Task: estimate the r2SCAN+rVV10 result for an Sc atom adsorbed on free-standing graphene containing a divacancy with 4 O-for-C substitutions around its edge (at its deepest site) (remark: the spin state depends on the k-mesh).
Answer: Hirshfeld-partitioned spin magnetization on Sc 0.00 μ_B and total magnetic moment 0 μ_B